Computed values

monoclinic Ta2VCo2Mo (C2/m) | HSE06 (remark: without LO-TO splitting) | highest zone-center phonon: 345 cm⁻¹
MgTlBiCl6 (P312), -2.4% biaxial strain in the (11-20) plane | PBEsol | calculated band gap: 3.43 eV
cubic RuAl2 (Fm-3m) | PBEsol | density of states within about 0.2 eV of the Fermi level: 0.411 states/eV per atom | mean Fermi velocity: 7.604 10⁵ m/s
rhombohedral CsNaS (R-3m) | SCAN (remark: doubtful: it includes the strain energy of another functional's geometry) | formation energy: -1.17 eV per atom
tetragonal Bi2OS2 (P4/nmm), (001)-plane biaxial strain: +3% | HSE06+D3 | strain normal to the (001) plane: -2.284 %
tetragonal Y5Zn (P4/mmm) | optB88-vdW | density of states within about 0.4 eV of the Fermi level: 1.436 states/eV per atom
orthorhombic InAl3AsSb3 (Amm2) | HSE06 | calculated smallest direct gap: 1.023 eV
orthorhombic LiGaSi2O6 (C222) | MACE-MPA-0+D3(BJ) (machine-learned potential) | formation energy: -2.69 eV per atom
rhombohedral Hf3Al4B2 (R32) | r²SCAN | formation energy: -0.27 eV per atom
trigonal InGa3P3As (P3m1) | HSE06 | calculated band gap: 1.51 eV
orthorhombic NaAgS (Cmme) | MACE-MPA-0 (machine-learned potential) | lowest optical phonon at the zone centre (negative if imaginary): 42.34 cm⁻¹
hexagonal VNb5N6 (P-62m) | r²SCAN | volume: 10.3 Å³ per atom
monoclinic Cd2HgZnSe4 (Cm), (001)-plane biaxial strain: +0.8% | HSE06 | longest distance from Hg to its first shell of neighbours: 2.677 Å | strain normal to the (001) plane: -0.922 %
tetragonal Ba10LaEu (I4/mmm) | MACE-MPA-0 (machine-learned potential) | formation energy: 0.06 eV per atom
monoclinic Na3Ag2AuF6 (C2/m), (001)-plane biaxial strain: -0.8% | rev-vdW-DF2 | energy relative to the unstrained cell: 0.210 meV/atom | mean in-plane stress, positive in tension: -0.363 GPa
trigonal NaLi2YP2 (P-3m1) | PBEsol | hole mass (harmonic mean over directions): 0.297 m_e | shear modulus (Hill average): 46.95 GPa | Young's modulus (Hill average): 106.4 GPa | elastic constant C11: 138.6 GPa | elastic constant C12: 26.12 GPa
trigonal Cs6Te2SeS (P3), using the Fr6Te2SeS cell parameters | PET-MAD-S 1.6 (machine-learned potential) | lowest optical phonon at the zone centre (negative if imaginary): 41.35 cm⁻¹
NaBr (P42/mnm) | HSE06 | calculated smallest direct gap: 5.401 eV; vs measured: NaBr (NaCl structure, Fm-3m): band gap 7.5 eV
tetragonal ZrTiGe (I4/mmm) | PBEsol+DMFT | largest lasting moment of a d shell in the paramagnet: 0.338 μB | largest instantaneous moment of a d shell: 1.665 μB | mass enhancement of the quasiparticles: 1.254
monoclinic NaAgAlF6 (C2) | SevenNet-l3i5 (machine-learned potential) (remark: doubtful; without LO-TO splitting) | highest zone-center phonon: 509 cm⁻¹
rhombohedral AgRhS2 (R-3m) | r2SCAN-L | hole mass (harmonic mean over directions): 0.970 m_e
trigonal ZrHf3Al2C2 (P3m1) | r2SCAN+rVV10 | volume: 16.6 Å³ per atom
rhombohedral Ca4N2ClI (R-3m), (11-20)-plane biaxial strain: +1.2% | DD-RSH-CAM+SOC | calculated band gap: 3.64 eV
trigonal MgCd3S3Se (P3m1), (0001)-plane biaxial strain: -2.4% | r²SCAN | volume: 24.9 Å³ per atom
tetragonal Cs2GaF5 (P4/mmm) | r²SCAN | volume: 21.5 Å³ per atom
hexagonal Cs3AsO4 (P63), using the Tl3AsO4 cell parameters | PBEsol (remark: without LO-TO splitting) | highest zone-center phonon: 784 cm⁻¹
orthorhombic Cd2Ag3 (Immm) | HSE06 (remark: without LO-TO splitting) | highest zone-center phonon: 136 cm⁻¹
cubic TiMnRhGe (F-43m) | vdW-DF3-opt2 | lowest optical phonon at the zone centre (negative if imaginary): 211.1 cm⁻¹
orthorhombic Sr2PtAl (Amm2) | PET-MAD-S 1.6 (machine-learned potential) | lowest optical phonon at the zone centre (negative if imaginary): 56.32 cm⁻¹
SrMgTaPt2 (I-4m2) | BEEF-vdW | volume: 22.3 Å³ per atom
trigonal Ta4VCN4 (P3m1) | MACE-MPA-0 (machine-learned potential) | volume: 10.6 Å³ per atom
wurtzite BN, (11-20)-plane biaxial strain: -1% | HSE06 | calculated band gap: 6.60 eV; vs measured: unstrained BN (phase not stated): band gap 6.0 eV (indirect)